First-principles data

r²SCAN gives the Rh-Cu compound RhCu7 (No. 225) a lattice parameter a of 7.232 Å, a density of 9.617 g/cm³ and a nearest-neighbor distance averaged over all atoms of 2.557 Å.
rVV10 gives CdSiS3 (No. 148) (constrained to the ZnSiS3 lattice) a softest optical mode frequency at q = 0 (negative if unstable) of 55.65 cm^-1.
HSE predicts that InRuAs (indium ruthenium arsenide) (No. 189) has a computed VBM–CBM gap of 0.00 eV.
LDA predicts that AsSe5F (No. 1) has a hole effective mass m_h* harmonically averaged over directions of 0.669 mₑ.
r2SCAN+rVV10 gives YCo2B2 (yttrium cobalt boride) (No. 139) a density of states within about 0.2 eV of the Fermi energy of 0.309 states/eV per atom.
GW (G0W0 from r2SCAN) predicts that beta-selenium dioxide (No. 26) (-0.8% biaxial strain parallel to (001)) has a computed direct band gap of 5.942 eV.
HISS gives YCuMnGe2 (yttrium copper manganese germanide) (No. 119) ([110] axis strained uniaxially by -1.5%) a mean atomic volume of 17.8 Å3/atom.
HSE gives Zr3Cu4Ga2 (P-62m) a computed VBM–CBM gap of 0.00 eV.
HSE gives dihafnium silicide (No. 140) a density of states within about 0.2 eV of the Fermi energy of 0.261 states/eV per atom.
LDA predicts that K2CaZrS4 (potassium calcium zirconium sulfide) (No. 10) has a softest optical mode frequency at q = 0 (negative if unstable) of 85.89 cm^-1.
HSE gives Lu3Ag2Al (P-3m1) (on the lattice of Y3Ag2Al) a density of states within about 0.2 eV of the Fermi energy of 0.567 states/eV per atom.
DD-RSH-CAM gives NaIBr2 (No. 166) a computed VBM–CBM gap of 3.34 eV.
GGA-PBEsol predicts that the Mg-Ti-Rh-Ga compound MgTiRhGa (No. 216) has a hole effective mass m_h* harmonically averaged over directions of 0.922 mₑ, a shear modulus (VRH average) of 52.97 GPa, an E_Hill of 141.5 GPa, a C11 of 168.6 GPa and a C12 of 130.3 GPa.
r²SCAN gives K2ThSnSe2S2 (P2/m) an E_form of -1.53 eV per atom.
r2SCAN+rVV10 predicts that Cs4AuCuAs2 (cesium gold copper arsenide) (No. 12) (uniaxial [100] strain of +1.5%, laterally clamped) has a computed VBM–CBM gap of 1.04 eV.
r²SCAN predicts that NaGaPH (No. 156) has a lattice parameter a of 3.815 Å, a c-axis length of 5.457 Å, a density of 3.011 g/cm³ and a nearest-neighbor distance averaged over all atoms of 2.011 Å.